Calculated properties

zirconium tantalum molybdenum germanide ZrTa$_{2}$MoGe$_{2}$ in Fmm2, No. 42 by PBEsol+DMFT → maximum long-time d-shell magnetic moment in the paramagnetic phase 0.162 μ_B, maximum short-time (τ = 0) d-shell moment 1.785 μ_B, mass enhancement m*/m 1.056